DFT results

We ran r2SCAN+rVV10 on Cs2HgS2 (Pbam) and found that its avg. Bader charge (Cs) is 0.80 e, its avg. Bader charge (Hg) is 0.31 e and its avg. Bader charge (S) is -0.95 e.

When C8H10ClN3O (P-1) is calculated with r2SCAN+rVV10, the avg. Bader charge (C) is 0.24 e, the avg. Bader charge (H) is 0.30 e, the avg. Bader charge (O) is -1.23 e, the avg. Bader charge (N) is -0.96 e and the avg. Bader charge (Cl) is -0.77 e.

When CsTl2GaF6 (R-3m) is calculated with r²SCAN, the avg. Bader charge (Cs) is 0.93 e, the avg. Bader charge (Tl) is 0.86 e, the avg. Bader charge (Ga) is 2.18 e and the avg. Bader charge (F) is -0.80 e.

When Ba3Nb2O7 (Cmmm) is calculated with r2SCAN+rVV10, the avg. Bader charge (Ba) is 1.53 e, the avg. Bader charge (Nb) is 2.46 e and the avg. Bader charge (O) is -1.36 e.

When Cs2ReH9 (P-62m) is calculated with r²SCAN, the avg. Bader charge (Cs) is 0.85 e, the avg. Bader charge (Re) is 1.24 e and the avg. Bader charge (H) is -0.33 e.

We ran r2SCAN+rVV10 on BaAg2GeSe2S2 (C2) and found that its avg. Bader charge (Ag) is 0.33 e, its avg. Bader charge (Ba) is 1.51 e, its avg. Bader charge (Ge) is 1.24 e, its avg. Bader charge (Se) is -0.78 e and its avg. Bader charge (S) is -0.93 e.

We ran r²SCAN on La3Al4Ge2 (C2/m) and found that its avg. Bader charge (La) is 1.35 e and its avg. Bader charge (Ge) is -2.25 e.

We ran r²SCAN on RbGeON (Pca2_1) and found that its avg. Bader charge (Rb) is 0.84 e, its avg. Bader charge (Ge) is 2.20 e, its avg. Bader charge (O) is -1.37 e and its avg. Bader charge (N) is -1.67 e.